At the GGA-PBE level, nitrate of soda in R32, #155 shows a cell length a of 5.122 Å, a c-axis lattice parameter of 8.894 Å, a mass density of 2.095 g/cm^3, an average nearest-neighbor distance of 1.507 Å, a distance from oxygen to the closest atom in its first coordination shell of 1.268 Å and a longest O bond length in the first coordination shell of 1.268 Å. In experiments on NaNO3 (R-3c), the density is 2.3 g/cm³ (298 K). According to PET-OMat-S (machine-learned potential), Ga₃P₂As in Cc, #9 ((001) biaxial strain, ε = -1%) has a strain-induced change in total energy of 2.344 meV per atom and a mean in-plane stress σ_∥ (positive = tensile) of -1.734 GPa. At the PBEsol+D3(BJ) level, Zn₃BeS₄ in P3m1, #156 shows a computed direct band gap of 2.675 eV. According to GGA-PBE, Mo₃W₅ in P2, #3 (under +2.25% shear between [001] and [010]) has an electronic DOS in a window of about ±0.2 eV centered on the Fermi energy of 0.509 states/eV per atom, a strain-induced change in total energy of 3.415 meV per atom and a shear stress τ of 3.004 GPa.